Computed values

Within DFT-HSE06, NaCuIn2Te4 (I-4) is found to have a calculated Eg^dir of 1.27 eV.